Simulation summary

Compound, Space group, Method, Remark, Result
NiAuCu2, R3m, HSE06 hybrid DFT, doubtful, average volume per atom 13.7 Å3/atom
Hf₃Co₆Al₂In, "Immm, No. 71", DFT-LDA, doubtful: it includes the strain energy of another functional's geometry, alloy formation enthalpy from the Fm3̄m parent compounds HfCo₂Al and HfCo₂In 2.861 meV/atom
InAlSe2Te, Cm, TM, doubtful: it includes the strain energy of another functional's geometry, heat of formation -0.51 eV per atom
WSi₅C₆, "P3m1, No. 156", HSE03, -, calculated energy band gap 0.00 eV